Simulation summary

diamond cubic Si, Au on a lattice site paired with Sb on a lattice site, charge +1, spin 1/2, about Cs symmetry, nucleus: Sb with 3 Si at 2.53 to 2.54 Å and 1 Au at 2.61 Å, part of the defect, 4.08 Å from the atom with the most spin | r²SCAN on HSE06 geometries (remark: the ground state is unsure) | ¹²¹Sb quadrupolar coupling constant C_Q: 267 MHz | local spin population from Voronoi analysis: 0.011 electrons